Calculated properties

formula	space group	system	theory	remark	result
ordered MgSn0.5Si0.5P2	No. 82	conduction electrons	r2SCAN with spin–orbit coupling	-	highest power factor over relaxation time (with a coefficient of at least 100 microvolt per K, 300 K) 7.7 ×10¹⁰ W/(m K² s); highest power factor over relaxation time (with a coefficient of at least 100 microvolt per K, 600 K) 28 ×10¹⁰ W/(m K² s)
Li2C6H4O8S2·2H2O	No. 2	conduction electrons	r2SCAN with spin–orbit coupling	The electrons are so heavy that they may hop rather than move in bands, which the calculation assumes	highest power factor over relaxation time (300 K) 5.3 ×10¹⁰ W/(m K² s); highest power factor over relaxation time (600 K) 5.9 ×10¹⁰ W/(m K² s); highest power factor over relaxation time (900 K) 5.0 ×10¹⁰ W/(m K² s)
magnesium aluminum sulfide Mg2Al2S5	No. 164	conduction electrons	HSE06 with spin–orbit coupling	-	highest power factor over relaxation time (with a coefficient of at least 100 microvolt per K, 300 K) 19 ×10¹⁰ W/(m K² s)
potassium nickel arsenide K2NiAs2	No. 63	conduction electrons	r2SCAN with spin–orbit coupling	The undoped crystal's own electrons and holes change the coefficient by 10 μV/K or more up to 10¹⁸ per cm³ at 300 K, up to 10¹⁹ at 600 K and up to 10²⁰ at 900 K, and the second set's often at heavier doping and lower temperature too. Those values hang on the gap, and on giving electrons and holes the same relaxation time. r2SCAN usually makes a gap too narrow. HSE06 gives these bands a gap of 1.41 eV	highest power factor over relaxation time (300 K) 17 ×10¹⁰ W/(m K² s); highest power factor over relaxation time (600 K) 47 ×10¹⁰ W/(m K² s); highest power factor over relaxation time (900 K) 68 ×10¹⁰ W/(m K² s)
lithium dysprosium germanide LiDyGe	No. 189	conduction electrons	r2SCAN with spin–orbit coupling	The undoped crystal's own electrons and holes change the coefficient by 10 μV/K or more up to 10¹⁹ per cm³ at 300 K, up to 10²⁰ at 600 K and up to 10²⁰ at 900 K, and the second set's often at heavier doping and lower temperature too. Those values hang on the overlap, and on giving electrons and holes the same relaxation time. r2SCAN can close a real gap. In the DFT code and without spin-orbit coupling, HSE06 gives these bands no gap	highest power factor over relaxation time (300 K) 4.6 ×10¹⁰ W/(m K² s); highest power factor over relaxation time (600 K) 10 ×10¹⁰ W/(m K² s); highest power factor over relaxation time (900 K) 14 ×10¹⁰ W/(m K² s)
AsSe2	C2/m	electrons	r2SCAN with spin–orbit coupling	The undoped crystal's own electrons and holes change the coefficient by 10 μV/K or more up to 10¹⁹ per cm³ at 900 K, and the second set's often at heavier doping and lower temperature too. Those values hang on the gap, and on giving electrons and holes the same relaxation time. r2SCAN usually makes a gap too narrow. HSE06 gives these bands a gap of 1.06 eV	highest power factor over relaxation time (300 K) 19 ×10¹⁰ W/(m K² s); highest power factor over relaxation time (600 K) 46 ×10¹⁰ W/(m K² s); highest power factor over relaxation time (900 K) 67 ×10¹⁰ W/(m K² s)